DFT results

compound	case	functional	remark	ΔE_HOMO relative to the polar Pca2_1 phase, aligned at the anions [eV]	E_CBM − E_CBM(polar Pca21 phase), aligned at the anions [eV]
P42/nmc-phase ZrO₂ whose cation sites are 18.8% Gd and whose O sites are 4.69% vacant, the vacancies compensating the dopant	stress-free, one quasi-random Zr26Gd6O61 cell	HSE06 on r2SCAN+rVV10 geometries	not checked against measurements; the polar phase is strongly distorted; a more distorted form of the stress-free polar phase is lower; nearer to cubic than to tetragonal; 4f levels left out	0.03	0.40
Hf₀.₅Zr₀.₅O₂:Al,Y (antipolar Pbca, Al = 6.25% of cations, Y = 6.25% of cations, compensating V_O = 3.12% of O sites)	stress-free, one quasi-random Hf14Zr14Al2Y2O62 cell	HSE06 on r2SCAN+rVV10 geometries	not checked against measurements	-0.04	0.27
P42/nmc tetragonal HfO₂ containing 6.25% cerium on the metal sites	stress-free, one quasi-random Hf30Ce2O64 cell	HSE06 on r2SCAN+rVV10 geometries	not checked against measurements	-0.19	0.05
monoclinic (P21/c) Hf0.5Zr0.5O2 with Lu on 3.12% of the cation sites and Ta on 3.12% of the cation sites	stress-free, one quasi-random Hf15Zr15LuTaO64 cell	HSE06 on r2SCAN+rVV10 geometries	not checked against measurements	0.02	-0.11
tetragonal (P42/nmc) HfO₂ doped with Sn on 6.25% of the cation sites, plus uncompensated vacancies on 1.56% of the O sites	stress-free, one quasi-random Hf30Sn2O63 cell	HSE06 on r2SCAN+rVV10 geometries	not checked against measurements; the tetragonal cell is distorted, and is tetragonal only on average	-0.03	0.31
Hf₀.₅Zr₀.₅O₂:Y,Gd (antipolar Pbca, Y = 3.12% of cations, Gd = 3.12% of cations, compensating V_O = 1.56% of O sites)	stress-free, one quasi-random Hf15Zr15YGdO63 cell	HSE06 on r2SCAN+rVV10 geometries	not checked against measurements; 4f levels left out	-0.09	0.06
tetragonal (P42/nmc) HfO2 with Ce on 12.5% of the cation sites, with the dopants filling adjacent cation planes in turn, normal to the polar phase's c axis	stress-free, Hf28Ce4O64 cell	HSE06 on r2SCAN+rVV10 geometries	not checked against measurements; the tetragonal cell is distorted, and is tetragonal only on average	-0.09	-0.19
oxygen-deficient ZrO₂ in the antipolar Pbca phase, with 3.12% of oxygen sites empty and no charge compensation	stress-free, Zr32O62 cell	HSE06 on r2SCAN+rVV10 geometries	not checked against measurements	0.14	-0.15
antipolar orthorhombic (Pbca) ZrO2 with Ca on 3.12% of the cation sites and compensating vacancies on 1.56% of the O sites	stress-free, one quasi-random Zr31CaO63 cell	HSE06 on r2SCAN+rVV10 geometries	not checked against measurements	-0.11	0.07
monoclinic HfO₂ (P21/c) alloyed with In and Ta at 12.5% and 12.5% of the metal sites, respectively	stress-free, one quasi-random Hf24In4Ta4O64 cell	HSE06 on r2SCAN+rVV10 geometries	not checked against measurements	0.03	-0.24
scandium-doped monoclinic Hf₀.₅Zr₀.₅O₂, S.G. P21/c, 6.25% cation-site doping, O-site vacancies 1.56% compensating and 3.12% uncompensated	stress-free, one quasi-random Hf15Zr15Sc2O61 cell	HSE06 on r2SCAN+rVV10 geometries	not checked against measurements	0.17	0.08
non-polar orthorhombic HfO₂ (space group Pbcn) doped with 3.12 cat.% Be and charge-balanced by oxygen vacancies on 1.56% of oxygen sites	stress-free, one quasi-random Hf31BeO63 cell	HSE06 on r2SCAN+rVV10 geometries	not checked against measurements	-0.26	0.09